Calculated properties

Calculations on orthorhombic VTaO5 in Pnma, no. 62 with r2SCAN+D4 yield a magnetic moment of 0.00 μB per atom.

Calculations on TlSbO2 in I-4 with Meep, on r2SCAN with the gap of HSE06 yield a wire-grid extinction ratio at 248 nm of 40.8 dB and a wire-grid transmittance at 248 nm of 43 %.

With r²SCAN, we obtain for trigonal SnBaTeO6 in P312, no. 149 a formation energy of -1.96 eV per atom.

Calculations on trigonal MgLaIO6 in P312, no. 149 with HSE yield a calculated band gap of 4.99 eV.

Calculations on tetragonal Al6YLu in P4/mmm, no. 123 (spin-orbit: if heavy) with the Boltzmann equation for a metal (r2SCAN, scaled by Ziman's formula, with PBEsol's spin-orbit correction) yield a phonon-limited resistivity at 77 K by Ziman's formula in r2SCAN, with any correction for spin-orbit coupling of 0.86 μΩ cm.

Calculations on monoclinic W3Mg3Si4O10S6F2 in Cm, no. 8 with r2SCAN+rVV10 yield a magnetic moment of 0.00 μB per atom.

With r2SCAN+rVV10, we obtain for rhombohedral Be4MgSe4S in R3m, no. 160 a magnetic moment of 0.00 μB per atom.

Calculations on the (10-10) surface of 4H-ZnS in P63mc with r²SCAN yield a surface energy of 0.64 J/m².

Calculations on tetragonal TaAuCu2Te4 in P-42m, no. 111 (carriers: holes) with full matrix elements in PBEsol, on HSE06's bands yield a hole mobility from full matrix elements of 740 cm²/(V s).

With r2SCAN+U, we obtain for monoclinic MnBiPbO4 in Pc, no. 7 a formation energy of -1.58 eV per atom.

With r2SCANh, we obtain for monoclinic Nb2Bi3LaSrO11Te in P21, no. 4 a calculated least direct gap of 1.68 eV, a density of 7.64 g/cm³ and an energy above competing phases of 15 meV/atom.

With r2SCAN+U, we obtain for Tl3Ni4InO14 in R-3m a volume of 10.5 Å³ per atom.

With r2SCAN+rVV10, we obtain for Na2Ca2N in R-3m a volume of 28.5 Å³ per atom.

With Ziman's formula (on r2SCAN's electron-phonon coupling, with PBEsol's spin-orbit correction), we obtain for orthorhombic Pt3RhW2 in Pmm2, no. 25 (spin-orbit: if heavy) a rise of the phonon-limited resistivity with temperature at 300 K in r2SCAN, with any correction for spin-orbit coupling of 0.357 % per K.

Calculations on tetragonal Mg4Te3Br2 in I-4m2, no. 119 with r2SCAN+rVV10 yield a formation energy of -1.20 eV per atom.

With r²SCAN, we obtain for monoclinic Zr3HfMg2N6 in C2/m, no. 12 a bulk modulus of 222 GPa.

With isotropic Eliashberg theory in r2SCAN, we obtain for tetragonal Al7Li in P4/mmm, no. 123 a superconducting temperature by isotropic Eliashberg theory in r2SCAN, with any correction for spin-orbit coupling of 1.2 K.

With r2SCAN+U, with HSE06's ε∞, we obtain for ThVO3 in Pnma a static dielectric constant of 23.4.

With r²SCAN, we obtain for rhombohedral Y6Li2N7 in R-3, no. 148 a shear modulus of 83 GPa and a Young's modulus of 209 GPa.

Calculations on CaCu3Ti4O12 in Im-3 with r2SCAN+U yield a magnetic moment of 0.00 μB per atom.

With r²SCAN, we obtain for monoclinic Ti5La2O13 in C2, no. 5 a shear modulus of 41 GPa and a Young's modulus of 113 GPa.

With GGA-PBEsol, we obtain for tetragonal ReTi6N4 in I4/mmm, no. 139 a volume of 11.0 Å³ per atom.

With r²SCAN, we obtain for trigonal In2Ag5O6 in P-31m, no. 162 a volume of 14.2 Å³ per atom.

Calculations on a (100) slab of tetragonal BaLi2GeSe4 in I-42m, no. 121 with r2SCAN+rVV10 yield an ionization energy of 6.14 eV.

With r²SCAN, we obtain for MoTc4AlSi2 in I4/mcm a volume of 13.7 Å³ per atom.

With r²SCAN, we obtain for TmAgSe2 in P-3m1 a density of 7.70 g/cm³ and an energy above competing phases of 12 meV/atom. In experiments on TmAgSe2 (orthorhombic, AgErSe2 type, P212121), the density is 7.35 g/cm³ (X-ray density).

Calculations on orthorhombic In3NaS5 in Pbam, no. 55 with HSE yield a calculated least direct gap of 2.27 eV.

With r²SCAN, we obtain for a (100) slab of tetragonal HgCu2SiTe4 in I-4, no. 82 a surface energy of 0.41 J/m².

With r²SCAN, we obtain for a (110) slab of cubic IrLi2As in F-43m, no. 216 a surface energy of 0.35 J/m².

Calculations on orthorhombic Cr2SiB2 in Cmmm, no. 65 with r²SCAN yield a density of 5.84 g/cm³, an energy above competing phases of 30 meV/atom, a cohesive energy of 5.13 eV/atom and a states at Fermi level of 0.29 per eV per atom.

With isotropic Eliashberg theory in r2SCAN, we obtain for tetragonal Be4BC in P4/mmm, no. 123 (spin-orbit: if heavy) a superconducting temperature by isotropic Eliashberg theory of 1.5 K.

Calculations on tetragonal BeMg4Se5 in I-4, no. 82 with r2SCAN+rVV10 yield a volume of 24.0 Å³ per atom.